Simulation summary

Compound	Space group	Case	Functional	Remark	Harmonic average of the effective mass of holes over crystal directions [mₑ]
Mg2CdSn3O6	Cm	+2.25% [100]/[010] shear strain	r²SCAN+D3(BJ)	doubtful	0.845